DFT results

Task: estimate the RPBE result for C diffusion along the Σ11 (332)[1-10] symmetric tilt grain boundary in bcc Mo (remark: the same calculation in r2SCAN missed its lab check).
Answer: segregation energy relative to the most stable site in bulk Mo (negative = favourable) -1.98 eV